DFT results

At the PBEsol level, cubic RbBaP (space group No. 216) (remark: doubtful) shows a harmonic mean of the directional hole effective masses of 1.127 m0.
At the r2SCAN level, hexagonal TaWMo2Co12 (space group No. 187) (+2% (0001) biaxial strain) shows a lattice constant a of 5.176 Å, a c of 8.082 Å, a crystallographic density D_x of 11.19 g/cc, an avg. NN distance r_NN of 2.491 Å, a shortest W–X distance (X in the first shell) of 2.529 Å and a largest W–ligand distance in the first coordination shell of 2.588 Å.
According to SCAN+rVV10, rhombohedral Cu3TaS3Te (space group No. 160) (-1% uniaxial strain parallel to [1-100]) has a harmonic mean of the directional hole effective masses of 0.632 m0.
According to r2SCAN, LiScPdGe (space group P-43m) (-0.5% biaxial strain in the (111) plane) has a strain energy per atom of 0.406 meV atom⁻¹ and an avg. in-plane stress (+ = tension) of -0.702 GPa.
At the rSCAN level, Bi2CN2O2 (space group P-3m1) (+1.2% biaxial strain in the (10-10) plane) shows a calculated band gap of 2.32 eV.
According to MACE-MPA-0+D3(BJ) (machine-learned potential), triclinic C4H20B4F2N2O6 (space group No. 2) (at a pressure of 3 GPa) has an average volume per atom of 8.1 A^3/atom.
According to BEEF-vdW, Hf7ZrC2N2 (space group Pmm2) has a formation enthalpy of -0.92 eV per atom.
According to r2SCAN, orthorhombic Sr2Os4GeP3 (space group No. 38) has a formation enthalpy of -0.64 eV per atom.